Computed values

ZrMo5 in C2/m
functional: DFT (r2SCAN)
remark: metallic, and in good metals electrons carry most of the heat
ratio of bulk to shear moduli (K/G): 2.30
longitudinal elastic wave velocity (vl): 6.12 km/s
transverse wave speed cT: 3.21 km/s
average sound speed v_avg: 3.59 km/s
Debye temperature: 420 K
κL,min: 1.1 W/m-K

intermetallic Ti3Ru2Ir in P4/mmm
functional: DFT (r2SCAN)
atomic volume: 14.6 Å³ per atom

thallium lead thorium selenide Tl2PbThSe4 in P2/m
functional: r²SCAN shifted to the HSE06 gap + spin-orbit coupling
refractive index at 589 nm in a direction 33° from the a axis: 3.63
b-axis refractive index at 589 nm: 3.74
refractive index at 589 nm at 51° to the c axis: 3.77

intermetallic Sc2AgAu in P4/mmm
functional: DFT (r2SCAN)
remark: metallic, and in good metals electrons carry most of the heat
ratio of bulk to shear moduli (K/G): 2.64
longitudinal elastic wave velocity (vl): 4.31 km/s
transverse wave speed cT: 2.16 km/s
average sound speed v_avg: 2.42 km/s
Debye temperature: 268 K
κL,min: 0.66 W/m-K

intermetallic Mg5Cu in C2/m
functional: DFT (r2SCAN)
small-sphere absorption in water over the 400–700 nm range: 6.0 μm²/μm³
small-sphere absorption in water over the 700–1350 nm range: 1.6 μm²/μm³

TmCrB4 in Pbam
functional: DFT (r2SCAN)
remark: metallic, and in good metals electrons carry most of the heat
ratio of bulk to shear moduli (K/G): 0.97
longitudinal elastic wave velocity (vl): 8.12 km/s
transverse wave speed cT: 5.35 km/s
average sound speed v_avg: 5.86 km/s
Debye temperature: 822 K
κL,min: 2.3 W/m-K

Sc6SiAs2Te3 in C2/m
functional: DFT (r2SCAN)
elastic constant C46: -6.4 GPa

Ga2Ge2O7 in C2/m
functional: DFT (r2SCAN)
∂Eg/∂p: 49.9 meV/GPa
computed dE_g/d ln V: -8.62 eV
computed derivative of the smallest direct gap with respect to ln V: -8.71 eV
inverse volume compressibility: 173 GPa

AgBi2S3F in P21/m
functional: DFT (r2SCAN)
electron effective mass along the b axis: 0.26 m₀
conduction-band effective mass 2° off the bc-plane normal: 0.50 m₀
effective mass of electrons at an angle of 2° to the crystallographic c axis: 1.3 m₀

BaEuF5 in C2/c
functional: DFT (r2SCAN)
atomic volume: 15.5 Å³ per atom

AgSeS in P2/m
functional: DFT (r2SCAN)
elastic constant C11: 101 GPa
elastic constant C12: 46.4 GPa
elastic constant C13: 60.1 GPa
elastic constant C22: 65.7 GPa
elastic constant C23: 48.1 GPa
elastic constant C33: 67.7 GPa

intermetallic SrPt2InSn in P4/nmm
functional: DFT (r2SCAN)
first-neighbor distance r(Pt–Sn): 2.63 Å
first-neighbor distance r(Pt–In): 2.74 Å
first-neighbor distance r(Sr–Pt): 3.50 Å

rubidium iron oxide Rb5Fe3O6 in I-42d
functional: r²SCAN+U
modulus of rigidity (G): 13.5 GPa
elastic modulus: 36.7 GPa
lateral contraction ratio ν: 0.36
mass density: 4.13 g/cm^3
inverse volume compressibility: 41.6 GPa
universal elastic anisotropy index: 1.3

intermetallic CaMgRh in P-62m
functional: DFT (r2SCAN)
first-neighbor distance r(Mg–Rh): 2.75 Å
first-neighbor distance r(Ca–Rh): 2.98 Å

jokokuite (MnSO4·5H2O)
functional: r²SCAN+U+rVV10
number of electrons in occupied 2p states per O atom: 5.0
occupied O 2p band centre relative to the VBM: -4.85 eV

CuAu6Sn in P4/mmm
functional: DFT (r2SCAN)
E_f: 0.02 eV per atom

BaBi2Ta2O9 in I4/mmm
functional: DFT (r2SCAN)
electron effective mass mn* (density of states): 1.4 m₀
effective conduction band density of states (300 K): 4e+19 cm⁻³
energy separation to the next conduction band: 0.00 eV
hole effective mass: 2.8 m₀
valence-band density-of-states effective mass: 4.4 m₀
NV (300 K): 2.3e+20 cm⁻³

yttrium ruthenium antimonide Y5RuSb2 in Pnma
functional: r²SCAN+rVV10
E_f: -0.89 eV per atom

scandium tin selenide Sc2SnSe4 in Fd-3m
functional: r²SCAN+rVV10
∂Eg/∂p: -70.8 meV/GPa
computed dE_g/d ln V: 3.92 eV
computed derivative of the smallest direct gap with respect to ln V: 3.16 eV
inverse volume compressibility: 55.4 GPa

PbBiS2F in P4/nmm
functional: r²SCAN+rVV10 shifted to the HSE06 gap
refractive index at 589 nm (E ⊥ c): 5.11
real part of the refractive index for E ∥ c at 589 nm: 3.34

calcium nickel oxide CaNi2O4 in I4_1/amd
functional: r²SCAN+U
Curie temperature: 30 K
magnetic ordering temperature in the mean-field approximation: 43 K
Weiss constant θ: 43 K
energy span of the magnon dispersion: 43 meV
spin-wave stiffness coefficient: 47 meV Å²
exchange stiffness: 0.48 pJ/m

intermetallic LaYNi4In2 in Pmm2
functional: DFT (r2SCAN)
hyperbolic window width: 0.00 eV
average interband ε₂ between 800 and 2500 nm: 44

europium iridium germanide EuIr2Ge2 in I4/mmm
functional: DFT (r2SCAN)
ωp: 3.80 eV
Fermi velocity vF (rms): 4.75 ×10⁵ m/s
ρλ: 17.4 ×10⁻¹⁶ Ω m²
ωp,min: 3.20 eV
largest principal value of ωp: 4.79 eV
figure of merit ρλ along the optimal transport axis: 11.4 ×10⁻¹⁶ Ω m²

ZrI4 in C2/c
functional: r²SCAN shifted to the HSE06 gap + spin-orbit coupling
computed E_onset − Eg: 0.18 eV
absorption threshold for vertical transitions at α = 10 μm⁻¹: 2.69 eV
direct-transition absorption coefficient α(589 nm): 0.00 per μm
η_max of an ideal 0.5 μm thick solar cell (direct transitions only): 12.7 %